First-principles data

HSE03 run on Cu3FeZr4 [P4/mmm, No. 123], (110) surface plane, film thickness 11.3 Å finished: density of states N(E) averaged over approximately EF ± 0.2 eV = 0.642 states/eV per atom, spin polarization P close to the Fermi level = -7.52 %, highest spin magnetic moment among all atomic sites = 2.424 μB
r2SCAN meta-GGA run on Ta4AlSi [I422], (100) surface, 12.4 Å film finished: density of states N(E) averaged over approximately EF ± 0.2 eV = 0.679 states/eV per atom
HSE12 run on MgAu4CuAl2 [R-3m], (10-10) surface, 6.4 Å film (remark: doubtful: the cells may differ in a second way, such as a distortion that only some of them made, so their differences needn't come from the stated change) finished: density of states N(E) averaged over approximately EF ± 0.2 eV = 0.234 states/eV per atom
HISS run on Sc3Zn4Si2 [P-62m], (10-10) surface, 16.7 Å film finished: density of states N(E) averaged over approximately EF ± 0.2 eV = 0.253 states/eV per atom
r2SCAN meta-GGA run on Zn3PtCa [Cmcm, No. 63], (110) surface plane, film thickness 20.5 Å finished: density of states N(E) averaged over approximately EF ± 0.2 eV = 0.364 states/eV per atom
r2SCAN meta-GGA run on Al5Co6Ta [Cmmm, No. 65], (010) surface plane, film thickness 12.2 Å finished: density of states N(E) averaged over approximately EF ± 0.2 eV = 0.431 states/eV per atom, spin polarization P close to the Fermi level = 42.25 %, highest spin magnetic moment among all atomic sites = 1.159 μB
vdW-DF2 run on PtVHf2 [P4/mmm, No. 123], (110) surface plane, film thickness 9.2 Å finished: density of states N(E) averaged over approximately EF ± 0.2 eV = 1.219 states/eV per atom, spin polarization P close to the Fermi level = -0.15 %, highest spin magnetic moment among all atomic sites = 1.573 μB
DFT (PBEsol) run on WCo3 [I4/mmm], (100) surface, 7.1 Å film finished: density of states N(E) averaged over approximately EF ± 0.2 eV = 1.256 states/eV per atom, spin polarization P close to the Fermi level = -23.55 %, highest spin magnetic moment among all atomic sites = 1.180 μB
HSE06 hybrid DFT run on Al2NiLu [Cmcm, No. 63], (001) surface plane, film thickness 6.8 Å finished: density of states N(E) averaged over approximately EF ± 0.2 eV = 0.558 states/eV per atom
vdW-DF-cx run on Hf2TaMoSi2 [Pmc21], (110) surface, 9.7 Å film finished: density of states N(E) averaged over approximately EF ± 0.2 eV = 0.645 states/eV per atom
SCAN+rVV10 run on Rh3Ru [P4/mmm, No. 123], (110) surface plane, film thickness 5.7 Å finished: density of states N(E) averaged over approximately EF ± 0.2 eV = 1.384 states/eV per atom
r2SCAN+rVV10+SOC run on ZnCuBa4 [P4/mmm, No. 123], (101) surface plane, film thickness 11.5 Å finished: density of states N(E) averaged over approximately EF ± 0.2 eV = 0.991 states/eV per atom